DFT results

With r2SCAN, we obtain for a crystalline Ru3Pt/a-Al2O3 stack (remark: a learned potential made the glass; this method failed its lab check) an effective work function of 5.197 eV.